crystal; case; method; remark; result
the reaction Pt(CH2)(CH3)(CO)2* → Pt(CH3)(CO)2* + CH2* on Pt(111); -; harmonic transition-state theory on RPBE//rev-vdW-DF2; "a ligand is bound by another atom than usual; the barrier may be far too high, as the path may not begin at the reactant's lowest pose"; log10(k_rev/s⁻¹) at 300 °C, per site at unit coverages 8.5
CH3CH2I* dissociation to CH2CH2I* + H* on CH2CHCH2/Rh(111) with 3.0 CH2CHCH2 species/nm²; 1.01 nm² cell; harmonic transition-state theory on optB88-vdW//rev-vdW-DF2; "the same calculation in rev-vdW-DF2 missed its lab check on clean surfaces' barriers; the layer rearranges into a higher form than its reference, and a lower one may exist; an adsorbed state may be short-lived"; log10(k_rev/s⁻¹) at 300 °C, per site at unit coverages 6.9
dissociation of adsorbed Si3H8 into adsorbed SiH3SiH2 and SiH3 on the Ni/Si-terminated NiSi(111) surface bearing 2.6 PF3 per nm²; 1.16 nm² cell; harmonic transition-state theory on r2SCAN+rVV10//rev-vdW-DF2; "the same calculation in rev-vdW-DF2 missed its lab check on clean surfaces' barriers; the layer rearranges into a higher form than its reference, and a lower one may exist; a lower path, on which other bonds change too, may exist"; "log10(k_rev/s⁻¹) at 300 °C, per site at unit coverages -9.4; common logarithm of the reaction probability per surface collision from the gas phase at 300 °C, layer blocking not included -9.5"
TiBr4* + H* → TiBr3* + HBr* step on C54-structured TiSi2(131) with Si/Ti termination, Miller indices referred to axes a < b < c; -; harmonic transition-state theory on optB88-vdW//rev-vdW-DF2; "the same calculation in rev-vdW-DF2 missed its lab check on barriers; the path's real top is probably higher; probably too high; only an estimate, as no saddle converged"; log10(k_rev/s⁻¹) at 300 °C, per site at unit coverages 9.0
reaction Al(N(CH3)2)2(Cp)* → Al(N(CH3)2)(Cp)* + N(CH3)2* on Al/Cu-terminated θ-CuAl2(101); -; harmonic transition-state theory on optB88-vdW//rev-vdW-DF2; the same calculation in rev-vdW-DF2 missed its lab check on barriers; "log10(k_rev/s⁻¹) at 300 °C, per site at unit coverages 7.5; log10 of the reactive uptake coefficient per gas-surface collision at T = 300 °C 0.0"
surface reaction SiI3CH3(a) → CH3(a) + SiI3(a) on (Sc,Si)-terminated ScSi(010) in the c < a < b axis convention; -; harmonic transition-state theory on RPBE//rev-vdW-DF2; "it probably has a faster way to split; only an estimate, as no saddle converged; a reactant or product has no intact minimum"; log10(k_rev/s⁻¹) at 300 °C, per site at unit coverages -1.0
reaction (Cp)* → cyclo[CCHCHCHCH]* + H* on Ni-terminated δ-Ni2Si(100) (axes b < a < c) precovered with 15.3 Si per nm²; 1.05 nm² cell; harmonic transition-state theory on RPBE//rev-vdW-DF2; the barrier may be too high, as the path starts above the reactants' lowest state; log10(k_rev/s⁻¹) at 300 °C, per site at unit coverages 0.8
decomposition of adsorbed SiBr3Cl to adsorbed SiBr3 and adsorbed Cl on the silicon-terminated (10-11) face of hexagonal MoSi2; -; harmonic transition-state theory on RPBE//rev-vdW-DF2; the surface itself rearranges; "log10(k_rev/s⁻¹) at 300 °C, per site at unit coverages 0.9; log10 of the reactive uptake coefficient per gas-surface collision at T = 300 °C -17.4"
cleavage of iodine from surface-bound AlI4, with AlI3 and I both staying adsorbed, on Al3Ti(110) terminated by aluminum; -; harmonic transition-state theory on r2SCAN+rVV10//rev-vdW-DF2; the same calculation in rev-vdW-DF2 missed its lab check on barriers; log10(k_rev/s⁻¹) at 300 °C, per site at unit coverages -2.6
breakdown of Ru(PF3)3 already adsorbed on Al/Ru-terminated RuAl(110) into Ru(PF3)2* and PF3*; -; harmonic transition-state theory on rev-vdW-DF2; "this method missed its lab check on barriers; a pose with a barely broken bond is lower"; log10(k_rev/s⁻¹) at 300 °C, per site at unit coverages 5.6
HCOOH* dissociation to CHOH* + O* on N(CH3)2/Mo(321) with 3.6 N(CH3)2 species/nm²; 1.11 nm² cell; harmonic transition-state theory on r2SCAN+rVV10//rev-vdW-DF2; "the same calculation in rev-vdW-DF2 missed its lab check on clean surfaces' barriers; an adsorbed state may be short-lived"; log10(k_rev/s⁻¹) at 300 °C, per site at unit coverages -0.7
N2 dissociation (N2* → 2 N*) on Ir(111) with 7.8 preadsorbed NH per nm²; 1.03 nm² cell; harmonic transition-state theory on optB88-vdW//rev-vdW-DF2; "the same calculation in rev-vdW-DF2 missed its lab check on clean surfaces' barriers; the layer has a lower arrangement that the search missed; the layer rearranges into a higher form than its reference, and a lower one may exist"; "log10(k_rev/s⁻¹) at 300 °C, per site at unit coverages -2.5; common logarithm of the reaction probability per surface collision from the gas phase at 300 °C, layer blocking not included -31.8"
the reaction Al(CH3CH(CH2)CH3)2(iPr-amd)* → Al(CH3CH(CH2)CH3)(iPr-amd)* + CH3CH(CH2)CH3* on Al/Cu-terminated η2-CuAl(001) (axes b < c < a); iPr-amd: N,N'-diisopropylacetamidinate; harmonic transition-state theory on RPBE//rev-vdW-DF2; -; "log10(k_rev/s⁻¹) at 300 °C, per site at unit coverages 1.3; log10 of the reactive uptake coefficient per gas-surface collision at T = 300 °C -21.7"
SiH3Cl* → SiH3* + Cl* step on Si-terminated TaSi2(10-12) at a N(CH3)2 precoverage of 3.9 nm⁻²; 1.53 nm² cell; harmonic transition-state theory on optB88-vdW//rev-vdW-DF2; "the same calculation in rev-vdW-DF2 missed its lab check on clean surfaces' barriers; the surface itself rearranges; the layer rearranges into a higher form than its reference, and a lower one may exist"; log10(k_rev/s⁻¹) at 300 °C, per site at unit coverages 0.6
MoBr4* + Si* -> MoBr3* + SiBr* step on the Si-terminated Mo5Si3(110) slab; -; harmonic transition-state theory on optB88-vdW//rev-vdW-DF2; "the same calculation in rev-vdW-DF2 missed its lab check on barriers; only an estimate, as no saddle converged"; log10(k_rev/s⁻¹) at 300 °C, per site at unit coverages -3.2
splitting of surface-bound N(CH3)2 into surface-bound CH3NCH2 and H on the Co/Si-terminated (100) face of CoSi already carrying 12.8 adsorbed silicon atoms per square nanometer; 1.17 nm² cell; harmonic transition-state theory on r2SCAN+rVV10//rev-vdW-DF2; "the same calculation in rev-vdW-DF2 missed its lab check on clean surfaces' barriers; the surface itself rearranges; the barrier may be too high, as the path starts above the reactants' lowest state; the slab's lower magnetic state isn't used"; log10(k_rev/s⁻¹) at 300 °C, per site at unit coverages 0.3
SiH3Cl* → SiH2Cl* + H* step on Si-terminated CoSi2(111) at a CH2CHCH2 precoverage of 6.3 nm⁻²; 1.12 nm² cell; harmonic transition-state theory on rev-vdW-DF2; "this method missed its lab check on clean surfaces' barriers; the surface itself rearranges; the layer rearranges into a higher form than its reference, and a lower one may exist; the barrier may be too high, as the path starts above the reactants' lowest state; the search may have missed a lower arrangement of the layer; a lower path may have been missed; DFT didn't follow the whole path"; log10(k_rev/s⁻¹) at 300 °C, per site at unit coverages -0.1
reaction Ni(CH3C(CH2)CH3)Cl* → NiCl* + CH3C(CH2)CH3* on Al-terminated NiAl(100); -; harmonic transition-state theory on r2SCAN+rVV10//rev-vdW-DF2; "the same calculation in rev-vdW-DF2 missed its lab check on barriers; the barrier may be too low, as DFT didn't follow the whole path"; log10(k_rev/s⁻¹) at 300 °C, per site at unit coverages 6.4
Si3H8* → SiH3SiH2SiH2* + H* on Ru/Si-terminated RuSi(110) (CsCl-type) with 14.4 Si per nm² already adsorbed; 0.97 nm² cell; harmonic transition-state theory on rev-vdW-DF2; "this method missed its lab check on clean surfaces' barriers; the surface itself rearranges"; log10(k_rev/s⁻¹) at 300 °C, per site at unit coverages 3.5
reaction Hf(NH3)Cp2Cl2* → Hf(HCl)(NH2)Cp2Cl* on Hf/N-terminated HfN(100); -; harmonic transition-state theory on optB88-vdW//rev-vdW-DF2; "the same calculation in rev-vdW-DF2 missed its lab check on barriers; an adsorbate's ring lies on the surface, and has nearly left its metal; the barrier may be far too high, as the path may not begin at the reactant's lowest pose; only an estimate, as no saddle converged"; log10(k_−1/s⁻¹), reverse step, T = 300 °C -7.7
the reaction NH3* + F* → NH2* + HF* on Al-terminated Ni2Al3(10-11); -; harmonic transition-state theory on RPBE//rev-vdW-DF2; -; log10(k_rev/s⁻¹) at 300 °C, per site at unit coverages 9.4
reaction Al(dmap)(CH3)2* → Al(CH3)2* + dmap* on Ni(111); dmap: 1-dimethylamino-2-propoxide; harmonic transition-state theory on RPBE//rev-vdW-DF2; "only an estimate, as no saddle converged; further bonds break past the saddle"; "log10(k_rev/s⁻¹) at 300 °C, per site at unit coverages 2.0; log10 of the reactive uptake coefficient per gas-surface collision at T = 300 °C -24.0"
reaction Ru(PhEt)(chd)* + O* → Ru(PhEt)* + cyclo[CH(O)CH2CH2CHCHCH]* on Ru(10-11); PhEt: ethylbenzene, chd: 1,3-cyclohexadiene; harmonic transition-state theory on optB88-vdW//rev-vdW-DF2; "the same calculation in rev-vdW-DF2 missed its lab check on barriers; a lower path, on which other bonds change too, may exist; the path's real top is probably higher; only an estimate, as no saddle converged"; log10(k_rev/s⁻¹) at 300 °C, per site at unit coverages -42.0
HCl* → Cl* + H*, RhAl(110), Al/Rh-terminated, 6.9 Cl·nm⁻² pre-adsorbed; 1.01 nm² cell; harmonic transition-state theory on rev-vdW-DF2; this method missed its lab check on clean surfaces' barriers; log10(k_rev/s⁻¹) at 300 °C, per site at unit coverages 3.9